Simulation summary

| compound | symmetry | system | theory | result |
|---|---|---|---|---|
| strontium tin telluride Sr<sub>4</sub>SnTe<sub>5</sub> | #166 | - | r2SCAN+rVV10 | shear modulus 23 GPa; Young's modulus 58 GPa |
| ullmannite-type BiIrSe | - | (210) surface | DFT-r2SCAN | surface energy 0.97 J/m2 |